Cr<sub>2</sub>As (P-62m), dilute Ca dopant / DFT (r2SCAN) (remark: it replaces Cr; with a chemical potential of 0.0 eV for the replaced atom) / enthalpy of solution from the pure element: -1.14 eV
Cr3Si-type AlMo<sub>3</sub>, dilute Ru dopant / DFT (r2SCAN) (remark: it replaces Mo; with a chemical potential of -0.2 eV for the replaced atom) / enthalpy of solution from the pure element: -0.07 eV
Ca5Ir3O12 (P-62m), dilute V solute / DFT (r2SCAN) (remark: it replaces Ir; with a chemical potential of -1.1 eV for the replaced atom) / enthalpy of solution from the pure element: -6.28 eV
Al<sub>8</sub>ZrC<sub>7</sub> (R-3m), dilute Y dopant / DFT (r2SCAN) (remark: it replaces Zr; with a chemical potential of -2.16 eV for the replaced atom) / enthalpy of solution from the pure element: -1.23 eV
ε-Fe<sub>2</sub>N (P-31m), dilute Ni dopant / DFT (r2SCAN) (remark: it replaces Fe; with a chemical potential of -0.04 eV for the replaced atom) / enthalpy of solution from the pure element: 0.12 eV
Sc<sub>5</sub>Si<sub>3</sub> (P6<sub>3</sub>/mcm), dilute point defect B<sub>Si</sub> / DFT (r2SCAN) (remark: with a chemical potential of -2.16 eV for the replaced atom) / enthalpy of solution from the pure element: -0.42 eV
Cu9Ga4 (P-43m), dilute Si solute / DFT (r2SCAN) (remark: it replaces Cu; with a chemical potential of -0.11 eV for the replaced atom) / enthalpy of solution from the pure element: -0.13 eV
Nb (Im-3m), dilute Ru dopant / DFT (r2SCAN) (remark: it replaces Nb) / enthalpy of solution from the pure element: -1.08 eV / dissolution energy at saturation: 0.09 eV / volume change of the host lattice: -5.7 Å³ per solute atom / strongest solute–vacancy binding energy among neighboring sites: 0.28 eV
AlFeCo<sub>2</sub> (Fm-3m), dilute Sc dopant / DFT (r2SCAN) (remark: it replaces Fe; with a chemical potential of -0.5 eV for the replaced atom) / enthalpy of solution from the pure element: -0.18 eV
Nb<sub>2</sub>C (Pnma), dilute Si dopant / DFT (r2SCAN) (remark: it replaces C; with a chemical potential of -1.77 eV for the replaced atom) / enthalpy of solution from the pure element: 1.23 eV
YNi4As2 (P42/mnm), dilute Mn solute / DFT (r2SCAN) (remark: it replaces Ni; with a chemical potential of 0.0 eV for the replaced atom) / enthalpy of solution from the pure element: -0.12 eV
Rh<sub>2</sub>ThGe<sub>2</sub> (I4/mmm), dilute Sn dopant / DFT (r2SCAN) (remark: it replaces Ge; with a chemical potential of -0.73 eV for the replaced atom) / enthalpy of solution from the pure element: 0.15 eV
MgPd2Sb (Fm-3m), dilute Nb solute / DFT (r2SCAN) (remark: it replaces Mg; with a chemical potential of -1.15 eV for the replaced atom) / enthalpy of solution from the pure element: 0.22 eV
CrB-type YGe, dilute Ta dopant / DFT (r2SCAN) (remark: it replaces Y; with a chemical potential of -1.74 eV for the replaced atom) / enthalpy of solution from the pure element: 0.66 eV
Ni2Si (Pnma), dilute V solute / DFT (r2SCAN) (remark: it replaces Ni; with a chemical potential of -0.64 eV for the replaced atom) / enthalpy of solution from the pure element: -0.14 eV
famatinite Cu<sub>3</sub>SbS<sub>4</sub> (I-42m), dilute Al dopant / DFT (r2SCAN) (remark: it replaces Sb; with a chemical potential of -0.85 eV for the replaced atom) / enthalpy of solution from the pure element: -3.59 eV
Fe<sub>2</sub>Si (P-3m1), dilute In dopant / DFT (r2SCAN) (remark: it replaces Si; with a chemical potential of -0.39 eV for the replaced atom) / enthalpy of solution from the pure element: 2.61 eV
K2NiF4-type RuSr<sub>2</sub>O<sub>4</sub>, dilute Mg dopant / DFT (r2SCAN) (remark: it replaces Ru; with a chemical potential of -0.86 eV for the replaced atom) / enthalpy of solution from the pure element: -4.89 eV
CoWP (Pnma), dilute Ta dopant / DFT (r2SCAN) (remark: it replaces W; with a chemical potential of 0.0 eV for the replaced atom) / enthalpy of solution from the pure element: -1.13 eV
Sn<sub>2</sub>Zn<sub>3</sub>PtNi (P6<sub>3</sub>/mmc), dilute Si dopant / DFT (r2SCAN) (remark: it replaces Zn; with a chemical potential of -0.17 eV for the replaced atom) / enthalpy of solution from the pure element: -0.07 eV
B1 TiC, dilute point defect F<sub>C</sub> / DFT (r2SCAN) (remark: with a chemical potential of -0.93 eV for the replaced atom) / enthalpy of solution from the pure element: -4.87 eV
AlB2-type YB<sub>2</sub>, dilute Al dopant / DFT (r2SCAN) (remark: it replaces B; with a chemical potential of -0.94 eV for the replaced atom) / enthalpy of solution from the pure element: 0.81 eV
CrB-type VB (Cmcm), dilute Si dopant / DFT (r2SCAN) (remark: it replaces B; with a chemical potential of -1.53 eV for the replaced atom) / enthalpy of solution from the pure element: 0.77 eV
SrRuO3 (Pnma), dilute Rh solute / DFT (r2SCAN) (remark: it replaces Ru; with a chemical potential of -1.27 eV for the replaced atom) / enthalpy of solution from the pure element: -0.54 eV